{"compound": "gaseous InMe2(nBu)", "system": "name: butyldimethylindium", "method": "binary-encounter-Bethe (BEB) theory on G0W0 levels//ωB97X-D3(BJ)", "remark": "not checked against measurements", "Maxwellian electron-impact ionization rate coefficient at T_e = 2 eV [m³/s]": 6.8e-16, "Maxwellian electron-impact ionization rate coefficient at T_e = 3 eV [m³/s]": 5.2e-15, "Maxwellian electron-impact ionization rate coefficient at T_e = 5 eV [m³/s]": 3.3e-14, "Maxwellian electron-impact ionization rate coefficient at T_e = 10 eV [m³/s]": 1.7e-13}
{"compound": "gaseous SnMe2(tBu)", "system": "name: (tert-butyl)dimethyltin", "method": "binary-encounter-Bethe (BEB) theory on G0W0 levels//ωB97X-D3(BJ)", "remark": "not checked against measurements", "Maxwellian electron-impact ionization rate coefficient at T_e = 2 eV [m³/s]": 1.1e-15, "Maxwellian electron-impact ionization rate coefficient at T_e = 3 eV [m³/s]": 6.7e-15, "Maxwellian electron-impact ionization rate coefficient at T_e = 5 eV [m³/s]": 3.8e-14, "Maxwellian electron-impact ionization rate coefficient at T_e = 10 eV [m³/s]": 1.8e-13}
{"compound": "gaseous Pd(allyl)(OH)", "system": "name: (allyl)(hydroxo)palladium", "method": "binary-encounter-Bethe (BEB) theory on G0W0 levels//ωB97X-D3(BJ)", "remark": "not checked against measurements", "Maxwellian electron-impact ionization rate coefficient at T_e = 2 eV [m³/s]": 6.3e-16, "Maxwellian electron-impact ionization rate coefficient at T_e = 3 eV [m³/s]": 4.4e-15, "Maxwellian electron-impact ionization rate coefficient at T_e = 5 eV [m³/s]": 2.5e-14, "Maxwellian electron-impact ionization rate coefficient at T_e = 10 eV [m³/s]": 1.2e-13}
{"compound": "gaseous Al(allyl)2", "system": "name: bis(allyl)aluminium", "method": "binary-encounter-Bethe (BEB) theory on G0W0 levels//ωB97X-D3(BJ)", "remark": "not checked against measurements", "Maxwellian electron-impact ionization rate coefficient at T_e = 2 eV [m³/s]": 1.3e-15, "Maxwellian electron-impact ionization rate coefficient at T_e = 3 eV [m³/s]": 7.4e-15, "Maxwellian electron-impact ionization rate coefficient at T_e = 5 eV [m³/s]": 3.7e-14, "Maxwellian electron-impact ionization rate coefficient at T_e = 10 eV [m³/s]": 1.6e-13}
{"compound": "gaseous InMe2(vinyl)", "system": "name: dimethyl(vinyl)indium", "method": "binary-encounter-Bethe (BEB) theory on G0W0 levels//ωB97X-D3(BJ)", "remark": "not checked against measurements", "Maxwellian electron-impact ionization rate coefficient at T_e = 2 eV [m³/s]": 5.5e-16, "Maxwellian electron-impact ionization rate coefficient at T_e = 3 eV [m³/s]": 4.1e-15, "Maxwellian electron-impact ionization rate coefficient at T_e = 5 eV [m³/s]": 2.5e-14, "Maxwellian electron-impact ionization rate coefficient at T_e = 10 eV [m³/s]": 1.2e-13}
{"compound": "gaseous ZrCl(NH2)", "system": "name: amidochlorozirconium", "method": "binary-encounter-Bethe (BEB) theory on G0W0 levels//ωB97X-D3(BJ)", "remark": "not checked against measurements; a ground state's spin is unsure", "Maxwellian electron-impact ionization rate coefficient at T_e = 2 eV [m³/s]": 1.3e-15, "Maxwellian electron-impact ionization rate coefficient at T_e = 3 eV [m³/s]": 6.6e-15, "Maxwellian electron-impact ionization rate coefficient at T_e = 5 eV [m³/s]": 2.9e-14, "Maxwellian electron-impact ionization rate coefficient at T_e = 10 eV [m³/s]": 1.1e-13}
{"compound": "gaseous HfCl3(O2CH)", "system": "name: trichloro(formato)hafnium", "method": "binary-encounter-Bethe (BEB) theory on G0W0 levels//ωB97X-D3(BJ)", "remark": "not checked against measurements", "Maxwellian electron-impact ionization rate coefficient at T_e = 2 eV [m³/s]": 2.5e-16, "Maxwellian electron-impact ionization rate coefficient at T_e = 3 eV [m³/s]": 2.7e-15, "Maxwellian electron-impact ionization rate coefficient at T_e = 5 eV [m³/s]": 2.1e-14, "Maxwellian electron-impact ionization rate coefficient at T_e = 10 eV [m³/s]": 1.2e-13}
{"compound": "gaseous Fe(acac)", "system": "name: (acetylacetonato)iron", "method": "binary-encounter-Bethe (BEB) theory on G0W0 levels//ωB97X-D3(BJ)", "remark": "not checked against measurements; a ground state's spin is unsure", "Maxwellian electron-impact ionization rate coefficient at T_e = 2 eV [m³/s]": 1.2e-15, "Maxwellian electron-impact ionization rate coefficient at T_e = 3 eV [m³/s]": 6.1e-15, "Maxwellian electron-impact ionization rate coefficient at T_e = 5 eV [m³/s]": 3e-14, "Maxwellian electron-impact ionization rate coefficient at T_e = 10 eV [m³/s]": 1.4e-13}
{"compound": "gaseous Al(iBu)", "system": "name: isobutylaluminium", "method": "binary-encounter-Bethe (BEB) theory on G0W0 levels//ωB97X-D3(BJ)", "remark": "not checked against measurements", "Maxwellian electron-impact ionization rate coefficient at T_e = 2 eV [m³/s]": 1.1e-15, "Maxwellian electron-impact ionization rate coefficient at T_e = 3 eV [m³/s]": 5.9e-15, "Maxwellian electron-impact ionization rate coefficient at T_e = 5 eV [m³/s]": 3e-14, "Maxwellian electron-impact ionization rate coefficient at T_e = 10 eV [m³/s]": 1.3e-13}
{"compound": "gaseous GaH2(hmds)", "system": "name: (bis(trimethylsilyl)amido)dihydridogallium", "method": "binary-encounter-Bethe (BEB) theory on G0W0 levels//ωB97X-D3(BJ)", "remark": "not checked against measurements", "Maxwellian electron-impact ionization rate coefficient at T_e = 2 eV [m³/s]": 7.3e-16, "Maxwellian electron-impact ionization rate coefficient at T_e = 3 eV [m³/s]": 6.4e-15, "Maxwellian electron-impact ionization rate coefficient at T_e = 5 eV [m³/s]": 4.3e-14, "Maxwellian electron-impact ionization rate coefficient at T_e = 10 eV [m³/s]": 2.3e-13}
{"compound": "gaseous MnF2", "system": "name: manganese difluoride", "method": "binary-encounter-Bethe (BEB) theory on G0W0 levels//ωB97X-D3(BJ)", "remark": "not checked against measurements", "Maxwellian electron-impact ionization rate coefficient at T_e = 2 eV [m³/s]": 4.2e-17, "Maxwellian electron-impact ionization rate coefficient at T_e = 3 eV [m³/s]": 5.2e-16, "Maxwellian electron-impact ionization rate coefficient at T_e = 5 eV [m³/s]": 4.7e-15, "Maxwellian electron-impact ionization rate coefficient at T_e = 10 eV [m³/s]": 3e-14}
{"compound": "gaseous Hf(NMe2)3(OEt)", "system": "name: tris(dimethylamido)(ethoxo)hafnium", "method": "binary-encounter-Bethe (BEB) theory on G0W0 levels//ωB97X-D3(BJ)", "remark": "not checked against measurements", "Maxwellian electron-impact ionization rate coefficient at T_e = 2 eV [m³/s]": 1.5e-15, "Maxwellian electron-impact ionization rate coefficient at T_e = 3 eV [m³/s]": 1e-14, "Maxwellian electron-impact ionization rate coefficient at T_e = 5 eV [m³/s]": 5.8e-14, "Maxwellian electron-impact ionization rate coefficient at T_e = 10 eV [m³/s]": 2.8e-13}
{"compound": "gaseous WBr", "system": "name: tungsten monobromide", "method": "binary-encounter-Bethe (BEB) theory on G0W0 levels//ωB97X-D3(BJ)", "remark": "not checked against measurements", "Maxwellian electron-impact ionization rate coefficient at T_e = 2 eV [m³/s]": 1e-15, "Maxwellian electron-impact ionization rate coefficient at T_e = 3 eV [m³/s]": 6e-15, "Maxwellian electron-impact ionization rate coefficient at T_e = 5 eV [m³/s]": 2.9e-14, "Maxwellian electron-impact ionization rate coefficient at T_e = 10 eV [m³/s]": 1.1e-13}
{"compound": "gaseous WHCl2", "system": "name: dichlorohydridotungsten", "method": "binary-encounter-Bethe (BEB) theory on G0W0 levels//ωB97X-D3(BJ)", "remark": "not checked against measurements", "Maxwellian electron-impact ionization rate coefficient at T_e = 2 eV [m³/s]": 4.6e-16, "Maxwellian electron-impact ionization rate coefficient at T_e = 3 eV [m³/s]": 3.4e-15, "Maxwellian electron-impact ionization rate coefficient at T_e = 5 eV [m³/s]": 2.1e-14, "Maxwellian electron-impact ionization rate coefficient at T_e = 10 eV [m³/s]": 1e-13}
{"compound": "gaseous ScCl3(PMe3)", "system": "name: trichloro(trimethylphosphine)scandium", "method": "binary-encounter-Bethe (BEB) theory on G0W0 levels//ωB97X-D3(BJ)", "remark": "not checked against measurements", "Maxwellian electron-impact ionization rate coefficient at T_e = 2 eV [m³/s]": 5.9e-16, "Maxwellian electron-impact ionization rate coefficient at T_e = 3 eV [m³/s]": 5.4e-15, "Maxwellian electron-impact ionization rate coefficient at T_e = 5 eV [m³/s]": 3.7e-14, "Maxwellian electron-impact ionization rate coefficient at T_e = 10 eV [m³/s]": 1.9e-13}
{"compound": "gaseous WI5", "system": "name: tungsten pentaiodide", "method": "binary-encounter-Bethe (BEB) theory on G0W0 levels//ωB97X-D3(BJ)", "remark": "not checked against measurements", "Maxwellian electron-impact ionization rate coefficient at T_e = 2 eV [m³/s]": 2.5e-15, "Maxwellian electron-impact ionization rate coefficient at T_e = 3 eV [m³/s]": 1.6e-14, "Maxwellian electron-impact ionization rate coefficient at T_e = 5 eV [m³/s]": 8.2e-14, "Maxwellian electron-impact ionization rate coefficient at T_e = 10 eV [m³/s]": 3.3e-13}
{"compound": "gaseous GaF2(OH)", "system": "name: difluoro(hydroxo)gallium", "method": "binary-encounter-Bethe (BEB) theory on G0W0 levels//ωB97X-D3(BJ)", "remark": "not checked against measurements", "Maxwellian electron-impact ionization rate coefficient at T_e = 2 eV [m³/s]": 3.1e-17, "Maxwellian electron-impact ionization rate coefficient at T_e = 3 eV [m³/s]": 4.4e-16, "Maxwellian electron-impact ionization rate coefficient at T_e = 5 eV [m³/s]": 4.4e-15, "Maxwellian electron-impact ionization rate coefficient at T_e = 10 eV [m³/s]": 3.2e-14}
{"compound": "gaseous n-C3F7OCF=CF2", "system": "name: perfluoro(propyl vinyl ether)", "method": "binary-encounter-Bethe (BEB) theory on G0W0 levels//ωB97X-D3(BJ)", "remark": "not checked against measurements", "Maxwellian electron-impact ionization rate coefficient at T_e = 2 eV [m³/s]": 7.7e-17, "Maxwellian electron-impact ionization rate coefficient at T_e = 3 eV [m³/s]": 9.4e-16, "Maxwellian electron-impact ionization rate coefficient at T_e = 5 eV [m³/s]": 9.7e-15, "Maxwellian electron-impact ionization rate coefficient at T_e = 10 eV [m³/s]": 7.7e-14}
{"compound": "gaseous AlCl2(NMe3)", "system": "name: dichloro(trimethylamine)aluminium", "method": "binary-encounter-Bethe (BEB) theory on G0W0 levels//ωB97X-D3(BJ)", "remark": "not checked against measurements", "Maxwellian electron-impact ionization rate coefficient at T_e = 2 eV [m³/s]": 9e-16, "Maxwellian electron-impact ionization rate coefficient at T_e = 3 eV [m³/s]": 5.8e-15, "Maxwellian electron-impact ionization rate coefficient at T_e = 5 eV [m³/s]": 3.3e-14, "Maxwellian electron-impact ionization rate coefficient at T_e = 10 eV [m³/s]": 1.6e-13}
{"compound": "gaseous RuCp(dmpd)", "system": "name: (cyclopentadienyl)(2,4-dimethylpentadienyl)ruthenium", "method": "binary-encounter-Bethe (BEB) theory on G0W0 levels//ωB97X-D3(BJ)", "remark": "not checked against measurements", "Maxwellian electron-impact ionization rate coefficient at T_e = 2 eV [m³/s]": 2.4e-15, "Maxwellian electron-impact ionization rate coefficient at T_e = 3 eV [m³/s]": 1.4e-14, "Maxwellian electron-impact ionization rate coefficient at T_e = 5 eV [m³/s]": 7e-14, "Maxwellian electron-impact ionization rate coefficient at T_e = 10 eV [m³/s]": 3.1e-13}
{"compound": "gaseous HNSi", "system": "name: iminosilylene", "method": "binary-encounter-Bethe (BEB) theory on G0W0 levels//ωB97X-D3(BJ)", "remark": "not checked against measurements", "Maxwellian electron-impact ionization rate coefficient at T_e = 2 eV [m³/s]": 2.1e-16, "Maxwellian electron-impact ionization rate coefficient at T_e = 3 eV [m³/s]": 1.7e-15, "Maxwellian electron-impact ionization rate coefficient at T_e = 5 eV [m³/s]": 1e-14, "Maxwellian electron-impact ionization rate coefficient at T_e = 10 eV [m³/s]": 4.8e-14}
{"compound": "gaseous MoS3", "system": "name: molybdenum trisulfide", "method": "binary-encounter-Bethe (BEB) theory on G0W0 levels//ωB97X-D3(BJ)", "remark": "not checked against measurements", "Maxwellian electron-impact ionization rate coefficient at T_e = 2 eV [m³/s]": 9.1e-16, "Maxwellian electron-impact ionization rate coefficient at T_e = 3 eV [m³/s]": 6.4e-15, "Maxwellian electron-impact ionization rate coefficient at T_e = 5 eV [m³/s]": 3.5e-14, "Maxwellian electron-impact ionization rate coefficient at T_e = 10 eV [m³/s]": 1.5e-13}
{"compound": "gaseous GeMe3Cl", "system": "name: chlorotrimethylgermane", "method": "binary-encounter-Bethe (BEB) theory on G0W0 levels//ωB97X-D3(BJ)", "remark": "not checked against measurements", "Maxwellian electron-impact ionization rate coefficient at T_e = 2 eV [m³/s]": 3.3e-16, "Maxwellian electron-impact ionization rate coefficient at T_e = 3 eV [m³/s]": 3.1e-15, "Maxwellian electron-impact ionization rate coefficient at T_e = 5 eV [m³/s]": 2.2e-14, "Maxwellian electron-impact ionization rate coefficient at T_e = 10 eV [m³/s]": 1.2e-13}
{"compound": "gaseous In(vinyl)2", "system": "name: divinylindium", "method": "binary-encounter-Bethe (BEB) theory on G0W0 levels//ωB97X-D3(BJ)", "remark": "not checked against measurements", "Maxwellian electron-impact ionization rate coefficient at T_e = 2 eV [m³/s]": 9e-16, "Maxwellian electron-impact ionization rate coefficient at T_e = 3 eV [m³/s]": 5.3e-15, "Maxwellian electron-impact ionization rate coefficient at T_e = 5 eV [m³/s]": 2.8e-14, "Maxwellian electron-impact ionization rate coefficient at T_e = 10 eV [m³/s]": 1.2e-13}
{"compound": "gaseous MoSCl3", "system": "name: trichlorosulfidomolybdenum", "method": "binary-encounter-Bethe (BEB) theory on G0W0 levels//ωB97X-D3(BJ)", "remark": "not checked against measurements", "Maxwellian electron-impact ionization rate coefficient at T_e = 2 eV [m³/s]": 4.6e-16, "Maxwellian electron-impact ionization rate coefficient at T_e = 3 eV [m³/s]": 4e-15, "Maxwellian electron-impact ionization rate coefficient at T_e = 5 eV [m³/s]": 2.7e-14, "Maxwellian electron-impact ionization rate coefficient at T_e = 10 eV [m³/s]": 1.4e-13}
{"compound": "gaseous CrO2(OH)(OiPr)", "system": "name: hydroxo(isopropoxo)dioxochromium", "method": "binary-encounter-Bethe (BEB) theory on G0W0 levels//ωB97X-D3(BJ)", "remark": "not checked against measurements", "Maxwellian electron-impact ionization rate coefficient at T_e = 2 eV [m³/s]": 2e-16, "Maxwellian electron-impact ionization rate coefficient at T_e = 3 eV [m³/s]": 2.2e-15, "Maxwellian electron-impact ionization rate coefficient at T_e = 5 eV [m³/s]": 1.7e-14, "Maxwellian electron-impact ionization rate coefficient at T_e = 10 eV [m³/s]": 1.1e-13}
{"compound": "gaseous AuBr2", "system": "name: gold dibromide", "method": "binary-encounter-Bethe (BEB) theory on G0W0 levels//ωB97X-D3(BJ)", "remark": "not checked against measurements", "Maxwellian electron-impact ionization rate coefficient at T_e = 2 eV [m³/s]": 4.4e-16, "Maxwellian electron-impact ionization rate coefficient at T_e = 3 eV [m³/s]": 3.7e-15, "Maxwellian electron-impact ionization rate coefficient at T_e = 5 eV [m³/s]": 2.3e-14, "Maxwellian electron-impact ionization rate coefficient at T_e = 10 eV [m³/s]": 1.1e-13}
{"compound": "gaseous W(CO)5(CNMe)", "system": "name: pentacarbonyl(methyl isocyanide)tungsten", "method": "binary-encounter-Bethe (BEB) theory on G0W0 levels//ωB97X-D3(BJ)", "remark": "not checked against measurements", "Maxwellian electron-impact ionization rate coefficient at T_e = 2 eV [m³/s]": 1.6e-15, "Maxwellian electron-impact ionization rate coefficient at T_e = 3 eV [m³/s]": 8.7e-15, "Maxwellian electron-impact ionization rate coefficient at T_e = 5 eV [m³/s]": 4.3e-14, "Maxwellian electron-impact ionization rate coefficient at T_e = 10 eV [m³/s]": 2e-13}
{"compound": "gaseous FeH", "system": "name: iron monohydride", "method": "binary-encounter-Bethe (BEB) theory on G0W0 levels//ωB97X-D3(BJ)", "remark": "not checked against measurements", "Maxwellian electron-impact ionization rate coefficient at T_e = 2 eV [m³/s]": 4.8e-16, "Maxwellian electron-impact ionization rate coefficient at T_e = 3 eV [m³/s]": 2.5e-15, "Maxwellian electron-impact ionization rate coefficient at T_e = 5 eV [m³/s]": 1.1e-14, "Maxwellian electron-impact ionization rate coefficient at T_e = 10 eV [m³/s]": 4.3e-14}
{"compound": "gaseous GeMe2Cl", "system": "name: chlorodimethylgermanium", "method": "binary-encounter-Bethe (BEB) theory on G0W0 levels//ωB97X-D3(BJ)", "remark": "not checked against measurements", "Maxwellian electron-impact ionization rate coefficient at T_e = 2 eV [m³/s]": 4.6e-16, "Maxwellian electron-impact ionization rate coefficient at T_e = 3 eV [m³/s]": 3.4e-15, "Maxwellian electron-impact ionization rate coefficient at T_e = 5 eV [m³/s]": 2.1e-14, "Maxwellian electron-impact ionization rate coefficient at T_e = 10 eV [m³/s]": 1e-13}
{"compound": "gaseous BEt2", "system": "name: diethylboron", "method": "binary-encounter-Bethe (BEB) theory on G0W0 levels//ωB97X-D3(BJ)", "remark": "not checked against measurements", "Maxwellian electron-impact ionization rate coefficient at T_e = 2 eV [m³/s]": 5.7e-16, "Maxwellian electron-impact ionization rate coefficient at T_e = 3 eV [m³/s]": 3.6e-15, "Maxwellian electron-impact ionization rate coefficient at T_e = 5 eV [m³/s]": 2.1e-14, "Maxwellian electron-impact ionization rate coefficient at T_e = 10 eV [m³/s]": 1e-13}
{"compound": "gaseous BrCl", "system": "name: bromine monochloride", "method": "binary-encounter-Bethe (BEB) theory on G0W0 levels//ωB97X-D3(BJ)", "remark": "not checked against measurements", "Maxwellian electron-impact ionization rate coefficient at T_e = 2 eV [m³/s]": 1.7e-16, "Maxwellian electron-impact ionization rate coefficient at T_e = 3 eV [m³/s]": 1.6e-15, "Maxwellian electron-impact ionization rate coefficient at T_e = 5 eV [m³/s]": 1.1e-14, "Maxwellian electron-impact ionization rate coefficient at T_e = 10 eV [m³/s]": 5.6e-14}